Calculated properties

Crystal & Theory & d$_{min}$(C–Al), adsorbate C to surface Al [Å] & C–H bond length in the adsorbate [Å] & Maximum C-C bond length within the adsorbate [Å] \\
\hline
CH2CCH adsorbed on Al-terminated NiAl(100) & rev-vdW-DF2 & 2.01 & 1.10 & 1.47 \\